Computed values

| formula | symmetry | system | method | result | measured |
|---|---|---|---|---|---|
| Hg$_8$S$_4$Te$_3$Se | P3m1 | - | DFT (PBE) | calculated density 7.318 g/cc; average nearest-neighbour interatomic distance 2.656 Å; cell length a 8.883 Å; c lattice constant 7.288 Å; average distance from the Hg site to its 4 nearest neighbors 2.728 Å | - |
| nickel (Ni) | I4/mmm | - | DFT (PBEsol) | calculated density 9.299 g/cc; average nearest-neighbour interatomic distance 2.399 Å; cell length a 2.895 Å; c lattice constant 2.501 Å; shortest interatomic distance involving Ni 2.399 Å | Ni (α): density = 8.9 g/cm³ (293 K) |
| ordered AlP$_{0.25}$As$_{0.75}$ | Amm2 | - | DFT (PBE) | calculated density 3.298 g/cc; average nearest-neighbour interatomic distance 2.438 Å | - |
| Nb$_2$TaP$_3$ | Immm | - | r2SCAN meta-GGA | calculated density 7.824 g/cc; average nearest-neighbour interatomic distance 2.492 Å; cell length a 3.582 Å; unit-cell parameter b 5.045 Å; c lattice constant 10.80 Å; average distance from the P site to its 6 nearest neighbors 2.536 Å | - |
| strontium titanate (SrTiO$_3$) | P4mm | - | DFT (PBEsol) | calculated density 5.156 g/cc; average nearest-neighbour interatomic distance 2.072 Å; cell length a 3.890 Å; c lattice constant 3.906 Å; shortest interatomic distance involving Ti 1.880 Å | SrTiO3 (cubic, Pm-3m): density = 5.1 g/cm³ (298 K) |
| cesium chloride (CsCl) | F$\bar{4}$3m | - | DFT (PBEsol) | calculated density 2.502 g/cc; average nearest-neighbour interatomic distance 3.311 Å; cell length a 7.645 Å; shortest interatomic distance involving Cs 3.311 Å | CsCl (CsCl structure, Pm-3m): density = 3.99 g/cm³ (295 K) |
| MgCdZnTe3 | P3m1 | - | DFT (PBEsol) | calculated density 6.407 g/cc; average nearest-neighbour interatomic distance 2.909 Å; cell length a 4.132 Å; c lattice constant 10.25 Å; average distance from the Te site to its 6 nearest neighbors 2.935 Å | - |
| half-Heusler BiCuMg | - | (110) in-plane biaxial strain of +1.5% | DFT (PBEsol) | calculated density 7.616 g/cc; average nearest-neighbour interatomic distance 2.744 Å; shortest Bi nearest-neighbour distance 2.744 Å; maximum first-shell Bi–neighbour separation r$_{max}$ 2.776 Å; perpendicular strain ε$_⊥$ along the (110) normal -1.192 % | - |
| ZnO | P4/nmm | - | PBE+D3(BJ) | calculated density 5.025 g/cc; average nearest-neighbour interatomic distance 2.010 Å; cell length a 3.976 Å; c lattice constant 3.402 Å; average distance from the Zn site to its 4 nearest neighbors 2.010 Å | ZnO (P63mc): density = 5.606 g/cm³ (bulk) |
| CuPt-ordered Ga$_{0.5}$In$_{0.5}$As | - | - | DFT (PBE) | calculated density 5.202 g/cc; average nearest-neighbour interatomic distance 2.542 Å; cell length a 4.223 Å; c lattice constant 20.73 Å; average distance from the In site to its 4 nearest neighbors 2.636 Å | - |
| InB$_3$N$_4$ | C2/m | - | r2SCAN+D3(BJ) | calculated density 4.038 g/cc; average nearest-neighbour interatomic distance 1.555 Å; cell length a 29.03 Å; unit-cell parameter b 2.624 Å; c lattice constant 4.408 Å; angle β between the conventional lattice vectors a and c 95.16 ° | - |
| MgZn3O4 | Cm | P3m1 order | DFT-LDA | calculated density 5.155 g/cc; average nearest-neighbour interatomic distance 1.950 Å | - |
| Ru$_2$Al$_2$WTi | Imm2 | - | DFT (PBE) | calculated density 9.034 g/cc; average nearest-neighbour interatomic distance 2.620 Å; cell length a 5.047 Å; unit-cell parameter b 5.133 Å; c lattice constant 6.921 Å; average distance from the Ru site to its 12 nearest neighbors 2.728 Å | - |
| ordered Al$_{0.5}$Ga$_{0.5}$N | P3m1 | - | DFT (PBEsol) | calculated density 4.737 g/cc; average nearest-neighbour interatomic distance 1.909 Å; cell length a 3.147 Å; c lattice constant 5.098 Å; average distance from the Al site to its 4 nearest neighbors 1.904 Å | - |
| W3TiS2Se6 | P3m1 | - | PBE+D3(BJ) | calculated density 8.112 g/cc; average nearest-neighbour interatomic distance 2.495 Å; cell length a 3.276 Å; c lattice constant 25.05 Å; average distance from the Ti site to its 6 nearest neighbors 2.520 Å | - |
| CdPb$_2$S$_2$Se | P3m1 | - | DFT (PBE) | calculated density 7.213 g/cc; average nearest-neighbour interatomic distance 2.899 Å; cell length a 4.176 Å; c lattice constant 10.21 Å; average distance from the Cd site to its 6 nearest neighbors 2.841 Å | - |
| Mo$_3$Ru$_4$ | R$\bar{3}$m | - | DFT (PBEsol) | calculated density 11.54 g/cc; average nearest-neighbour interatomic distance 2.709 Å; cell length a 2.719 Å; c lattice constant 46.68 Å; average distance from the Mo site to its 12 nearest neighbors 2.723 Å | - |
| tungsten triselenide (WSe$_3$) | P2$_1$/c | - | DFT (PBEsol) | calculated density 7.750 g/cc; average nearest-neighbour interatomic distance 2.399 Å; cell length a 6.270 Å; unit-cell parameter b 6.191 Å; c lattice constant 9.342 Å; angle β between the conventional lattice vectors a and c 96.10 ° | - |
| beta-germanium nitride | P6$_3$/m | - | DFT-LDA | calculated density 5.356 g/cc; average nearest-neighbour interatomic distance 1.825 Å; cell length a 8.001 Å; c lattice constant 3.064 Å; average distance from the Ge site to its 4 nearest neighbors 1.829 Å | a = 8.038, c = 3.074 Å (β); Ge3N4 (phase not stated): density = 5.25 g/cm³ (300 K) |
| Pd2InSb | P4/mmm | - | DFT (PBEsol) | calculated density 10.34 g/cc; average nearest-neighbour interatomic distance 2.863 Å; cell length a 4.620 Å; c lattice constant 3.381 Å; average distance from the Pd site to its 12 nearest neighbors 2.997 Å | - |
| PbCaSn2O6 | I-42m | - | r2SCAN meta-GGA | calculated density 7.387 g/cc; average nearest-neighbour interatomic distance 2.154 Å; cell length a 5.631 Å; c lattice constant 8.234 Å; average distance from the Sn site to its 6 nearest neighbors 2.057 Å | - |
| CuCo | P4/nmm | - | DFT (PBEsol) | calculated density 9.353 g/cc; average nearest-neighbour interatomic distance 2.432 Å; cell length a 2.502 Å; c lattice constant 6.947 Å; average distance from the Cu site to its 12 nearest neighbors 2.514 Å | - |
| ScGa$_3$O$_6$ | R3 | - | DFT (PBEsol) | calculated density 5.701 g/cc; average nearest-neighbour interatomic distance 1.946 Å; cell length a 5.084 Å; c lattice constant 13.67 Å; average distance from the Sc site to its 6 nearest neighbors 2.108 Å | - |
| AlInMg$_3$O$_6$ | R3m | - | DFT (PBEsol) | calculated density 3.943 g/cc; average nearest-neighbour interatomic distance 1.979 Å; cell length a 3.319 Å; c lattice constant 41.15 Å; average distance from the Mg site to its 4 nearest neighbors 1.990 Å | - |